Calculated properties

YMoN₃ (space group Ama2, no. 40) by PBEsol => directional harmonic mean hole mass ⟨1/m_h*⟩⁻¹ 0.829 mₑ, G_H 62.15 GPa, Young's modulus E in the Hill approximation 161.7 GPa, Hill-averaged Poisson ratio 0.301, v_L (polycrystal) 6.449 km s⁻¹
Cu2B2S3Se (space group C2) by r²SCAN => directional harmonic mean hole mass ⟨1/m_h*⟩⁻¹ 0.510 mₑ
ZnGaAlS3O (space group P1) by PBEsol => directional harmonic mean hole mass ⟨1/m_h*⟩⁻¹ 1.031 mₑ, G_H 31.05 GPa, Young's modulus E in the Hill approximation 79.37 GPa, maximum zone-centre phonon frequency ω_max of the modelled cell 686.2 1/cm, formation energy referenced to the I4̄ phases of ZnGaAlS₄ and ZnGaAlO₄ 36.65 meV per atom, Hill-averaged Poisson ratio 0.278
Al₂Ga₂TeSSe₄ (space group Pm, no. 6) by TASK (remark: doubtful) => directional harmonic mean hole mass ⟨1/m_h*⟩⁻¹ 0.609 mₑ
LiRhS₂ (space group P3̄m1, no. 164) by TASK => directional harmonic mean hole mass ⟨1/m_h*⟩⁻¹ 1.136 mₑ
TeSe₃O₈ (space group Pm, no. 6) by HSE06+D3(BJ) => directional harmonic mean hole mass ⟨1/m_h*⟩⁻¹ 1.429 mₑ, maximum zone-centre phonon frequency ω_max of the modelled cell 957.8 1/cm
In₂Al₄P₃Sb₃ (space group P3m1, no. 156) by r²SCAN => directional harmonic mean hole mass ⟨1/m_h*⟩⁻¹ 0.246 mₑ
Hg₃Zn₄Se₇ (space group I4̄m2, no. 119) by r²SCAN => directional harmonic mean hole mass ⟨1/m_h*⟩⁻¹ 0.136 mₑ
CuCdAlSe₃ (space group Cm, no. 8) by r²SCAN (remark: doubtful) => directional harmonic mean hole mass ⟨1/m_h*⟩⁻¹ 0.341 mₑ
Ca₂GaSbO₆ (space group I4/m, no. 87) by mBEEF (remark: doubtful) => directional harmonic mean hole mass ⟨1/m_h*⟩⁻¹ 1.681 mₑ
SnPbSi₂O₈ (space group P2/m, no. 10) by PBEsol => directional harmonic mean hole mass ⟨1/m_h*⟩⁻¹ 1.476 mₑ, G_H 105.3 GPa, Young's modulus E in the Hill approximation 272.6 GPa, Hill-averaged Poisson ratio 0.294, v_L (polycrystal) 7.276 km s⁻¹
Ag2GaBTe4 (space group I-4) by r²SCAN => directional harmonic mean hole mass ⟨1/m_h*⟩⁻¹ 0.232 mₑ, G_H 20.55 GPa, Young's modulus E in the Hill approximation 54.61 GPa, C11 75.25 GPa, C12 41.04 GPa, C13 44.87 GPa
BiSb3S4TeSe (space group Cm) by HSE06+D3(BJ) => directional harmonic mean hole mass ⟨1/m_h*⟩⁻¹ 0.547 mₑ, maximum zone-centre phonon frequency ω_max of the modelled cell 273.9 1/cm, formation energy referenced to the Cm phases of BiSb₃S₄Te₂ and BiSb₃S₄Se₂ 3.929 meV per atom
YScIn2N4 (space group P-42m) by r²SCAN => directional harmonic mean hole mass ⟨1/m_h*⟩⁻¹ 1.016 mₑ, maximum zone-centre phonon frequency ω_max of the modelled cell 614.0 1/cm, formation energy referenced to the P4̄3m phases of YSc₃N₄ and YIn₃N₄ -0.753 meV per atom
Cd₂Hg₂STe₃ (space group Pmm2, no. 25) by r²SCAN (remark: doubtful: the gap is so narrow that the bands may be inverted) => directional harmonic mean hole mass ⟨1/m_h*⟩⁻¹ 0.067 mₑ
BaSiTe3 (space group C2/m) by GLLB-SC => directional harmonic mean hole mass ⟨1/m_h*⟩⁻¹ 0.521 mₑ
CsSnAlF₆ (space group P1, no. 1) by PBEsol (remark: doubtful) => directional harmonic mean hole mass ⟨1/m_h*⟩⁻¹ 2.131 mₑ
Hg6Se5S (space group C2) by r2SCAN+D3(BJ) => directional harmonic mean hole mass ⟨1/m_h*⟩⁻¹ 3.019 mₑ, maximum zone-centre phonon frequency ω_max of the modelled cell 324.5 1/cm, formation energy referenced to the P3221 phases of HgSe and HgS 2.376 meV per atom
ScGa₂AlN₄ (space group P3m1, no. 156) by OFR2 => directional harmonic mean hole mass ⟨1/m_h*⟩⁻¹ 0.577 mₑ
Na₂ZnSiSe₄ (space group I4̄, no. 82) by PBEsol => directional harmonic mean hole mass ⟨1/m_h*⟩⁻¹ 0.498 mₑ, C11 62.68 GPa, C12 24.78 GPa, C13 27.08 GPa, C33 24.54 GPa
AgGa₃As₂Se₂ (space group P4̄m2, no. 115) by v2-sregTM => directional harmonic mean hole mass ⟨1/m_h*⟩⁻¹ 0.136 mₑ
BaHfN₂O₈ (space group C2/m, no. 12) by r²SCAN (remark: doubtful) => directional harmonic mean hole mass ⟨1/m_h*⟩⁻¹ 1.901 mₑ
BeCd₂Hg₂Te₅ (space group P1, no. 1) by mBJ => directional harmonic mean hole mass ⟨1/m_h*⟩⁻¹ 0.253 mₑ
Na₄Ca₄AsP₃ (space group P4̄3m, no. 215) by HLE16 (remark: doubtful) => directional harmonic mean hole mass ⟨1/m_h*⟩⁻¹ 2.097 mₑ